Calculated properties

r2SCAN gives a (001) slab of monoclinic manganese nickel silicide (MnNiSi₂) [P2₁] a γ_surf of 1.67 J m-2.
r2SCAN gives LaAgO2 [R-3m] a mean atomic volume of 19.4 A^3/atom.
r2SCAN gives hexagonal intermetallic HfPtAl [P6̄2c] an E_f of -1.13 eV per atom.
r2SCAN gives monoclinic Sc₂OSe₂ [C2/m] an E_f of -2.56 eV per atom.
an optimally tuned hybrid (PBE-based) gives monoclinic Ga₂Si₂O₇ [P2₁/c] a tuned fraction of short-range exact exchange of 34.1 % and a position variance ⟨r²⟩ − ⟨r⟩² of the tuning Wannier function of 0.87 Å².
r2SCAN predicts that Mo3CoB3 [Cmcm] has a net magnetization of 0.00 μB/atom.
r2SCAN gives Fe2IrSi [F-43m] a mean atomic volume of 12.2 A^3/atom.
r²SCAN+rVV10 predicts that monoclinic Cu₆I₅Br(010) surface [Cm] (remark: perhaps lowered by a distortion) has a γ_surf of 0.24 J m-2.
r2SCAN gives γ-lithium metaborate a rigidity modulus of 121 GPa and an elastic modulus of 294 GPa.
r2SCAN gives cubic platinum scandium oxide (Pt₂Sc₂O₇) [Fd3̄m] a bulk modulus K of 226 GPa.
evGW0 gives cubic strontium hafnium oxide (Sr₆HfO₈) [Fm3̄m] a calculated VBM–CBM gap of 6.10 eV.
r2SCAN gives the (100) surface of Hg4SiS6 [Cc] a γ_surf of 0.25 J m-2.